Compound	Symmetry	Case	Method	Remark	Result
MgO	Fm-3m	N on O's site next to a vacancy of O, charge +1	DFT-r2SCAN	such values missed their lab check, which had only other elements; the frozen core may make Mg's shifts 10 to 20% too large	mean initial-state Mg 2p binding energy shift of 2 atoms at 1.6 Å from the defect centre, relative to the pristine crystal 0.11 eV; mean initial-state Mg 2p binding energy shift of 2 atoms at 2.6 Å from the defect centre, relative to the pristine crystal -0.19 eV; mean initial-state Mg 2p binding energy shift of 2 atoms at 2.7 Å from the defect centre, relative to the pristine crystal 0.75 eV; mean initial-state Mg 2p binding energy shift of 2 atoms at 3.3 Å from the defect centre, relative to the pristine crystal -0.01 eV; mean initial-state Mg 2p binding energy shift of 2 atoms at 3.5 Å from the defect centre, relative to the pristine crystal 0.76 eV
dried amorphous SiO2, with strained, exposed Si and 1.4 free OH per nm²	-	reaction BCl3 → BCl2* + Cl*, 1.45 nm² cell, gas at 10 Pa	transition-state theory on ωB97M-V//r2SCAN+rVV10	r2SCAN+rVV10 missed its lab check on sticking probabilities; one patch of a glass that a learned potential made; the slab has a lower form	Arrhenius E$_{a}$ of the reaction from the adsorbed state at 250 °C 0.35 eV; lg(k/s⁻¹) for the reaction starting from the adsorbed state, 250 °C 9.6; log10(k$_{rev}$/s⁻¹) at 250 °C -3.3; log10(r$_{fwd}$ / s⁻¹) per site at 250 °C, reverse reaction neglected 2.6